Simulation summary

Within HSE06, the (Au_{Si} + B_{Si}) complex in Si (charge +1, spin 1/2, about C3v symmetry, nucleus: Si with 4 Si at 2.35 to 2.38 Å, 7.92 Å from the atom with the most spin, mean of 3 alike) (remark: sensitive to the k-mesh) is found to have a net spin within the atom's Voronoi cell of 0.009 electrons and a PAW-sphere p spin population of the atom of 0.003 electrons.